We ran DFT (PBEsol) on MgCd2ZnCo2O6 (space group Cm, monoclinic) (remark: doubtful: it includes the strain energy of another functional's geometry) and found that its excess enthalpy over a mechanical mixture of Cm MgCd2Zn3O6 and Cm MgCd2Co3O6 is 10.01 meV atom⁻¹.